First-principles data

compound; space group; system; method; remark; result
TiNb₅ intermetallic; Cmmm, No. 65; -; DFT (PBEsol); -; Debye temperature from elastic wave velocities 257.7 K
C15 LaCo₂; -; -; DFT (r2SCAN); doubtful: two programs disagree under PBEsol; magnetic moment per atom 0.52 Bohr magnetons per atom
In₂Ga₅P₂As₅; Imm2, No. 44; -; DD-r²SCANH; -; "calculated maximum bandgap in the neighbourhood of the Fermi energy 1.238 eV; calculated energy gap between occupied and unoccupied states 1.238 eV"
Cs2TaBr6; Fm-3m; neutral Ta interstitial, 36-atom cell, from the pure elements; MACE-MPA-0 (machine-learned potential); -; energy of formation 3.33 eV
Mg₅Au₆Ga intermetallic; Immm, No. 71; -; MACE-MPA-0 (machine-learned potential); -; incompressibility 78 GPa
calcium tin selenide CaSn₃Se₄; Pm3̄m, No. 221; -; DFT (PBEsol); -; V/N 26.2 Å^3/atom
LaScPt₂Zn intermetallic; I4̄m2, No. 119; (100) slab, 8.1 Å thick film; hybrid DFT (HSE06); -; calculated band gap Eg 0.00 eV
Hg3Zn12S3As2Se10; Cm; far pair; hybrid DFT (HSE06); -; "calculated maximum bandgap in the neighbourhood of the Fermi energy 1.240 eV; calculated energy gap between occupied and unoccupied states 0.000 eV"
Y₄NiPd₂PtAs₄; Pm, No. 6; -; r²SCAN-L; -; calculated band gap Eg 0.00 eV
W₆PCl₁₇; Imm2, No. 44; -; HISS; doubtful: a missing or small moment may come from starting with too little spin, or none; "calculated maximum bandgap in the neighbourhood of the Fermi energy 0.460 eV; calculated energy gap between occupied and unoccupied states 0.426 eV"
PdNiZnIn intermetallic; F4̄3m, No. 216; (110) slab, 6.5 Å thick film; GAM; -; electronic density of states near the Fermi level (within about 0.2 eV) 0.575 states/eV per atom
Sr₂Si (distrontium silicide); Pnma, No. 62; (110) slab, 8.6 Å thick film; hybrid DFT (HSE06); doubtful; valence band maximum below the vacuum level 2.49 eV